First-principles data

With r²SCAN, we obtain for LiSeAsS (space group Cm, No. 8) (-0.5% (100) biaxial strain) (remark: doubtful) an electron effective mass m* of 0.11 m_0.
With r²SCAN, we obtain for PtF4 (space group I4_1md, No. 109) (+0.75% [110] uniaxial strain) (remark: doubtful: the cell may not be fully relaxed) an electron effective mass m* of 4.86 m_0.
Calculations on CaMgPH (space group R-3m) with PBEsol yield an electron effective mass m* of 0.49 m_0.
With HSE06+D3(BJ), we obtain for C2H4O2SSe (space group Pc) (at 1.5 GPa) an electron effective mass m* of 0.92 m_0.
Calculations on ScSiGeTaO8 (space group I-4m2, No. 119) (+1.6% (001) biaxial strain) with r2SCAN+rVV10 yield an electron effective mass m* of 2.27 m_0.
With PBEsol, we obtain for Cu2InAlS2Se2 (space group P1, No. 1) (at 6 gigapascals) an electron effective mass m* of 0.13 m_0.
With LDA, we obtain for oxide argyrodite Li6PO5Br an electron effective mass m* of 0.55 m_0.
Calculations on BSb (space group P4_2/mnm, No. 136) with PBEsol yield an electron effective mass m* of 0.36 m_0.